{"formula": "tetragonal RuRhNiAl3", "sg": "P4mm", "case": "Pb_Al defect (next to 6 Al, 4 Ni and 4 Ru), 16.7% Pb-doped", "xc": "WC", "density of states within about 0.4 eV of the Fermi energy [states/eV per atom]": 0.377}
{"formula": "orthorhombic ordered W0.375Mo0.625", "sg": "Pmm2", "xc": "SOGGA", "density of states within about 0.4 eV of the Fermi energy [states/eV per atom]": 0.582}
{"formula": "TaVB3", "sg": "Cmcm", "case": "neutral V vacancy, 50-atom cell", "xc": "r2SCAN+SOC", "density of states within about 0.4 eV of the Fermi energy [states/eV per atom]": 0.281}
{"formula": "tetragonal manganese aluminum (MnAl)", "sg": "P4/mmm", "case": "Ni_Mn defect, 25% Ni-doped", "xc": "HSE", "density of states within about 0.4 eV of the Fermi energy [states/eV per atom]": 0.281, "spin polarization around the Fermi energy [%]": -23.30, "net spin magnetic moment per cell [μB]": 10.46, "largest single-site spin moment (m_max) [μB]": 3.754}
{"formula": "hexagonal Mg6Y2Zr", "sg": "P6/mmm", "xc": "r²SCAN", "density of states within about 0.4 eV of the Fermi energy [states/eV per atom]": 0.825}
{"formula": "2H-NbS2", "sg": "P63/mmc", "case": "Sc substituting for Nb, 12.5% Sc", "xc": "rMS-RPBEl", "remark": "doubtful: the cells may differ in a second way, such as a distortion that only some of them made, so their differences needn't come from the stated change", "density of states within about 0.4 eV of the Fermi energy [states/eV per atom]": 0.536}
{"formula": "RhNi5In3Sn3", "sg": "Pmm2", "xc": "SOGGA", "density of states within about 0.4 eV of the Fermi energy [states/eV per atom]": 0.507}
{"formula": "tetragonal dinickel boride (Ni2B)", "sg": "I4/mcm", "case": "Al_B defect, 25% Al-doped", "xc": "HISS", "remark": "doubtful: the k-mesh, or the interpolation on it, may be too coarse", "density of states within about 0.4 eV of the Fermi energy [states/eV per atom]": 0.327}
{"formula": "TiMoAlN", "sg": "P63mc", "case": "W substituting for Mo, 1 in 8", "xc": "r²SCAN", "density of states within about 0.4 eV of the Fermi energy [states/eV per atom]": 0.552}
{"formula": "triclinic Hf2Zr6CN7", "sg": "P-1", "case": "Nb_Zr defect (site 3 of 3), 1/12 substitution", "xc": "HISS", "density of states within about 0.4 eV of the Fermi energy [states/eV per atom]": 0.236}
{"formula": "tetragonal Y2MnCuC", "sg": "P4/mmm", "case": "neutral Cu_Mn defect, 30-atom supercell", "xc": "r²SCAN", "remark": "not the ground state", "density of states within about 0.4 eV of the Fermi energy [states/eV per atom]": 0.518, "spin polarization around the Fermi energy [%]": -2.81, "net spin magnetic moment per cell [μB]": 13.03, "largest single-site spin moment (m_max) [μB]": 3.081}
{"formula": "tetragonal TiRuIrSn", "sg": "I-4m2", "xc": "HSE", "density of states within about 0.4 eV of the Fermi energy [states/eV per atom]": 0.246}